optB88-vdW run on trigonal MoSSe (No. 156) finished: bulk modulus = 47 GPa
PET-OMat-S (machine-learned potential) run on Hf5ZrN6 (P2/m) finished: bulk modulus = 250 GPa
GFN1-xTB (tight binding) run on hexagonal graphite (C) finished: bulk modulus = 180 GPa; vs expt.: bulk modulus = 35.8 GPa (graphite, single crystal, 298 K, Reuss value from single-crystal elastic constants)
SevenNet-l3i5 (machine-learned potential) run on La2RuAlO6 (P4/mmm) finished: bulk modulus = 190 GPa
PET-MAD-S 1.6 (machine-learned potential) run on hexagonal Cd₂Ag₃In₃ (No. 187) finished: bulk modulus = 60 GPa
SevenNet-0 (machine-learned potential) run on Ag3Co3Sn2 (P4mm) finished: bulk modulus = 92 GPa
GFN1-xTB (tight binding) run on Sn3Ge6Si (R3m) finished: bulk modulus = 66 GPa
MACE-MPA-0 (machine-learned potential) run on cubic Sr₂TiSnO₆ (No. 225) finished: bulk modulus = 153 GPa
PBE run on hexagonal NbAl₅ (No. 182) finished: bulk modulus = 106 GPa
PET-OMAD-S (machine-learned potential) run on Au3Pd (Pm-3m), on the lattice of Au3Cu finished: bulk modulus = 211 GPa
EAM (force field) run on rhombohedral Fe₅Co₄Ni (No. 166) finished: bulk modulus = 176 GPa
PET-OMAD-S (machine-learned potential) run on ZrWSi2 (Pmmm) finished: bulk modulus = 168 GPa
GFN1-xTB (tight binding) run on tetragonal PbSi₅N₈ (No. 82) finished: bulk modulus = 179 GPa
SevenNet-0 (machine-learned potential) run on monoclinic InGa₂AlSe₆ (No. 8) (remark: doubtful: it relaxed to a cell whose proportions differ from the given one's by over 8%) finished: bulk modulus = 13 GPa
PBE run on cubic Hf₄CN₃ (No. 221) finished: bulk modulus = 265 GPa
PBE run on zinc-blende BP (No. 216) finished: bulk modulus = 161 GPa; vs expt.: bulk modulus = 173 GPa
PET-OMat-S (machine-learned potential) run on tetragonal B₄SbAs₂P (No. 111) finished: bulk modulus = 122 GPa
MACE-MPA-0 (machine-learned potential) run on rhombohedral InGaS₃ (No. 155) finished: bulk modulus = 80 GPa
PBE run on trigonal Al₃P₂As (No. 156) finished: bulk modulus = 77 GPa
PBEsol run on cubic SnZrO₃ (No. 221) finished: bulk modulus = 171 GPa
PET-OMat-S (machine-learned potential) run on rhombohedral TlInV₂O₆ (No. 148), 100% unlike-species pairs, R-3 ordering finished: bulk modulus = 7 GPa
LDA run on B2 RhAl (No. 221) finished: bulk modulus = 222 GPa
PET-MAD-S 1.6 (machine-learned potential) run on monoclinic Li₄Au₃Cu₃Ge₂ (No. 8) finished: bulk modulus = 78 GPa
PBEsol run on trigonal YInN₂ (No. 156) finished: bulk modulus = 112 GPa
MACE-MPA-0+D3(BJ) (machine-learned potential) run on tetragonal Cs₂BaPbCl₆ (No. 123) finished: bulk modulus = 21 GPa
PET-OMat-S (machine-learned potential) run on tetragonal K₂IrMoO₆ (No. 123) finished: bulk modulus = 162 GPa
SevenNet-l3i5 (machine-learned potential) run on monoclinic InGa₄AlN₆ (No. 8) finished: bulk modulus = 166 GPa
r2SCAN run on face-centered cubic Ru finished: bulk modulus = 333 GPa; vs expt.: Ru (hexagonal, P63/mmc): bulk modulus = 321 GPa
PBE run on trigonal CdZnSe₂ (No. 156), in the CdZnS₂ lattice finished: bulk modulus = 90 GPa
PBEsol run on orthorhombic SnSiO₄ (No. 65), in the SnGeO₄ lattice finished: bulk modulus = 159 GPa
Stillinger-Weber (force field) run on trigonal Zn₄SSeTe₂ (No. 156) finished: bulk modulus = 86 GPa
PBE run on hexagonal InCuGa₂O₄ (No. 187) finished: bulk modulus = 136 GPa